{"compound": "gaseous Hf(NEtMe)2", "system": "name: bis(ethylmethylamido)hafnium", "method": "binary-encounter-Bethe (BEB) theory on Hartree-Fock orbitals with an ωB97M-V threshold", "remark": "not checked against measurements; Hartree-Fock's electronic state may differ from DFT's", "total ionisation cross section σ_ion for 50 eV electrons [Å²]": 25.1, "total ionisation cross section σ_ion for 70 eV electrons [Å²]": 26.2, "total ionisation cross section σ_ion for 100 eV electrons [Å²]": 25.2, "total ionisation cross section σ_ion for 200 eV electrons [Å²]": 19.8, "total ionisation cross section σ_ion for 500 eV electrons [Å²]": 11.5, "total ionisation cross section σ_ion for 1000 eV electrons [Å²]": 6.96}